Calculated properties

rhombohedral Tl₃La₃HfSe₈ [R3̄m] by r2SCAN+rVV10 => calculated lowest direct bandgap 1.24 eV, calculated fundamental gap including spin–orbit effects 1.20 eV
monoclinic Ca₂ScUS₆ [P2₁/c] by HSE06 => calculated lowest direct bandgap 2.48 eV
Li2SnGeBr6 [R3] by HSE06 => calculated lowest direct bandgap 3.75 eV, calculated fundamental gap including spin–orbit effects 3.55 eV, calculated E_g^dir (with SOC) 3.59 eV
tetragonal NaBaUO₄ [I4mm] by r2SCAN+U => calculated lowest direct bandgap 2.43 eV, calculated fundamental gap including spin–orbit effects 1.97 eV
monoclinic C₄H₈ClN₃O [P2₁/c] by HSE06 => calculated lowest direct bandgap 5.40 eV, calculated fundamental gap including spin–orbit effects 5.40 eV
CaMn2SnO6 [R3] by HSE06 => calculated lowest direct bandgap 1.88 eV, calculated fundamental gap including spin–orbit effects 1.64 eV
triclinic KSn₂VCl₈ [P1̄] by HSE06 => calculated lowest direct bandgap 2.53 eV, calculated fundamental gap including spin–orbit effects 2.42 eV
orthorhombic silicon diselenide [Ibam] by GW (G0W0@r2SCAN) => calculated lowest direct bandgap 3.73 eV, QP renormalization factor Z_VBM 0.78, QP renormalization factor Z_CBM 0.80, calculated fundamental gap including spin–orbit effects 3.49 eV, calculated E_g^dir (with SOC) 3.73 eV [measured: SiSe2 (phase not stated): band gap 2.4 eV]
triclinic C₁₈H₁₅Cl₂N₃O₂ [P1̄] by HSE06 => calculated lowest direct bandgap 4.15 eV, calculated fundamental gap including spin–orbit effects 4.11 eV
BaLaCuTeSe2 [Pnma] by HSE06 => calculated lowest direct bandgap 1.50 eV, calculated fundamental gap including spin–orbit effects 1.37 eV, calculated E_g^dir (with SOC) 1.37 eV
monoclinic CsAgTc₂O₈ [C2/m] by HSE06 => calculated lowest direct bandgap 3.39 eV, calculated fundamental gap including spin–orbit effects 3.31 eV
monoclinic Bi₂In₄S₉ [P2₁/m] by HSE06 => calculated lowest direct bandgap 2.55 eV, calculated fundamental gap including spin–orbit effects 2.17 eV, calculated E_g^dir (with SOC) 2.25 eV